DFT-r2SCAN run on Rb₂KHfOF₅ (I4mm, tetragonal) finished: r²SCAN energy gap without spin-orbit interaction = 5.11 eV
DFT-r2SCAN run on TiPt8Zn2 (C2/m) finished: calculated SOC-corrected band gap = 0.00 eV